First-principles data

crystal  space group  functional  result
Pb5Bi17O23(PO4)5  Cm  HSE  computed min. direct gap 3.74 eV; computed fundamental gap including spin–orbit effects 3.41 eV; computed E_g^dir (with SOC) 3.47 eV
monoclinic Li₂PaF₇  C2/c  HSE  computed min. direct gap 6.42 eV; computed fundamental gap including spin–orbit effects 6.10 eV; computed E_g^dir (with SOC) 6.10 eV
orthorhombic Ni₅FeO₄(BO₃)₂  Pmc2₁  r2SCAN+U  computed min. direct gap 0.33 eV
CsLu2CuS4  Cmcm  HSE  computed min. direct gap 2.17 eV; computed fundamental gap including spin–orbit effects 2.12 eV
Zn2Si2As3P  C2  HSE  computed min. direct gap 1.79 eV; computed fundamental gap including spin–orbit effects 1.74 eV
orthorhombic SrSeO₃  Pnma  HSE  computed min. direct gap 5.41 eV; computed fundamental gap including spin–orbit effects 5.31 eV
LiBrCl4  P-1  HSE  computed min. direct gap 3.26 eV; computed fundamental gap including spin–orbit effects 3.21 eV
Yb₂Ru₂O₇ pyrochlore  -  HSE  computed min. direct gap 2.04 eV